First-principles data

| formula | system | functional | remark | highest H vibrational frequency in the harmonic approximation [cm^-1] | H Bader charge [e] |
|---|---|---|---|---|---|
| interstitial hydrogen in amorphous InGaZnO4 quenched at 3 K/ps | charge state -1, H–In bond 1.80 Å, H–Zn bonds 1.94 and 2.12 Å, shortest H–O distance 2.17 Å | DFT (r2SCAN) | a learned potential made the glass; this method's wavenumbers just missed their lab check | 1583 | -0.44 |